## bcc Mo(110) / 7.1 N atoms per nm² / bcc W(110) junction, listed bottom to top, strain ≤ 0.3%, close-packed rows parallel
r2SCAN meta-GGA results
remark: an idealized interface
net Bader charge per area of the N: -10.8 e/nm²

## metal-to-metal interface of fcc Rh(111) with an interfacial N dose of 12.4 × 10¹⁴ at/cm², written from bottom to top, close-packed rows parallel, upper lead a twin of the lower
r2SCAN meta-GGA results
remark: an idealized interface
net Bader charge per area of the N: -10.0 e/nm²

## interlayer of nitrogen (3.3 atoms/nm²) sandwiched between Si-terminated (111) surfaces of fluorite-structure CoSi2, from bottom to top, no twist between close-packed directions, aligned leads
r2SCAN meta-GGA results
remark: an idealized interface; a lower structure may exist
net Bader charge per area of the N: -7.5 e/nm²

## bcc-Mo(110)/N/bcc-Mo(110) with an interfacial N areal density of 3.6 nm⁻², bottom layer named first, in-plane close-packed directions parallel
r2SCAN meta-GGA results
remark: an idealized interface
net Bader charge per area of the N: -5.5 e/nm²

## MnP-type NiSi(010) with 3.5 N/nm² at its interface with another MnP-type NiSi(010), bottom layer named first, in-plane close-packed directions parallel
r2SCAN meta-GGA results
remark: an idealized interface
net Bader charge per area of the N: -7.8 e/nm²

## hcp Ru(0001) on both sides of 12.3 N atoms per nm², bottom layer named first, in-plane close-packed directions parallel
r2SCAN meta-GGA results
remark: an idealized interface
net Bader charge per area of the N: -12.4 e/nm²